First-principles data

We ran DFT (r2SCAN) on a chlorine-on-astatine substitution (Cl(At)) in At6 Fr2 Th1 (Fm-3m, #225) (1 in every 24 substituted) and found that its calculated width of the largest electronic gap close to EF is 3.057 eV and its calculated HOMO-LUMO gap is 3.057 eV.